Computed values

compound, space group, case, method, remark, formation energy [eV/atom]
ZrICl, C2/m, -, SCAN+rVV10, doubtful: it includes the strain energy of another functional's geometry, -1.61
Co7Pd2Ni5, "P3m1, no. 156", -, PET-OMat-S (machine-learned potential), -, 0.06
ordered CaAl1.5Ga2.5, "C222, no. 21", -, optB88-vdW, doubtful: it includes the strain energy of another functional's geometry, -0.39
BaCaCuN, "Cmcm, no. 63", -, hybrid DFT (HSE06), -, -0.38
Zr3Pd4Sb4, "I-42m, no. 121", -, DFT (r2SCAN), -, -0.84
BaSr3PBr5, Imm2, -, OFR2, doubtful: it includes the strain energy of another functional's geometry, -2.16
Ta4V3C7, "R-3m, no. 166", -, DFT (r2SCAN), -, -0.64
CaV2B6, "Immm, no. 71", -, DFT (r2SCAN), -, -0.62
VMoMnFeAl, "R3m, no. 160", -, OFR2, doubtful: it includes the strain energy of another functional's geometry, -0.23
Rh5Pt2, I4/mmm, -, SOGGA, doubtful: it includes the strain energy of another functional's geometry, 0.00
KAg3Cl5F, Amm2, -, DFT-PBEsol, -, -0.85
Rh3Ga, "I4/mmm, no. 139", -, PET-MAD-S 1.6 (machine-learned potential), -, -0.33
TiV2Nb2Cr2, C2/m, -, MACE-MPA-0 (machine-learned potential), -, 0.04
ordered Ga0.75Al0.25P0.5Sb0.25As0.25, "P1, no. 1", -, PET-OMat-S (machine-learned potential), -, -0.32
B3AlNAsP2, Pm, -, SCAN, doubtful: it includes the strain energy of another functional's geometry, -0.40
Pb7S5SeTe, "Imm2, no. 44", -, hybrid DFT (HSE06), doubtful: it includes the strain energy of another functional's geometry, -0.52
Ag3Cu, P63/mmc, -, PET-OMAD-S (machine-learned potential), -, 0.08
CaMnRuSi2, "I-4m2, no. 119", -, PET-OMat-S (machine-learned potential), -, -0.57
TaRh, "P2/m, no. 10", -, DFT (r2SCAN), -, -0.48
ScTi3Co2Ni6, "Cm, no. 8", -, DFT-PBEsol, -, -0.40
Li2IrI2Br4, "C2/m, no. 12", -, rVV10, -, -1.04
HfVS2Se2, Cm, "sheet, 1 layer", r²SCAN+D3(BJ)-ATM, -, -1.23
Ca5PdAu4, "P4/mmm, no. 123", -, DFT-PBEsol, -, -0.72
SrAgBiSe3, P21/m, -, r²SCAN+D3(BJ), -, -0.99
Zn3Ta2NbF18, "Immm, no. 71", -, DFT (r2SCAN), -, -2.92
La6GeTe5, "C2/m, no. 12", -, hybrid DFT (HSE06), doubtful: it includes the strain energy of another functional's geometry, -1.75
Y2Sc4AsS5, P1, -, hybrid DFT (HSE06), -, -2.01
ordered Mg0.5Cd0.5S, "Cm, no. 8", -, DFT (r2SCAN), -, -1.22
TaVMo, "P4/nmm, no. 129", -, r²SCAN+SOC, -, -0.09
V4C3Si, "P6_3/mmc, no. 194", -, DFT-PBEsol, -, -0.59
GeSiN2O, "Cc, no. 9", -, DFT (r2SCAN), -, -1.28
Hf5C4N, I4/m, -, DFT (r2SCAN), -, -1.35